First-principles data

[r2SCAN] monoclinic KAcW2O8 (C2/m): energy above the ground-state hull = 0.0 meV/atom, cohesive energy of the solid = 6.37 eV/atom, mass density = 6.99 g/cm³, formation enthalpy with spin-orbit coupling = -2.771 eV/atom
[r2SCAN] Sr2Mn12As7 (P-6): magnetization M = 0.04 Bohr magnetons per atom
[r2SCAN] orthorhombic CsNaTiO3 (Cmcm): electron effective mass = 2.10 m_0
[r2SCAN] trigonal ordered Sr0.5Ca0.5AuGa (P-3m1): minimum gold–gallium bond distance d_min = 2.63 Å, minimum calcium–gallium bond distance d_min = 3.13 Å, minimum strontium–gold bond distance d_min = 3.41 Å
[r2SCAN] orthorhombic Ti5Ta5Ge6 (Amm2): mean Bader atomic volume of titanium = 10.5 Å³, mean Bader atomic volume of tantalum = 17.3 Å³, mean Bader atomic volume of germanium = 19.7 Å³
[r²SCAN+U] CoSn2V3(PO4)6 (P1): occupation n_3d per V atom = 2.9, occupied V 3d band center relative to the valence band maximum = -3.92 eV, occupation n_3p per P atom = 1.0, occupied P 3p band center relative to the valence band maximum = -6.27 eV, occupation n_2p per O atom = 5.0, occupied O 2p band center relative to the valence band maximum = -4.10 eV
[r2SCAN] Sc3AgN (P4/mbm): mean Bader atomic volume of scandium = 11.8 Å³, mean Bader atomic volume of silver = 36.0 Å³, mean Bader atomic volume of nitrogen = 14.7 Å³
[r²SCAN+SOC] tetragonal Cu4ZrS4 (I-42m): VB spin splitting = 20 meV, spin-splitting parameter α of the valence band = 0.20 eV Å, conduction-band spin splitting = 0.00 meV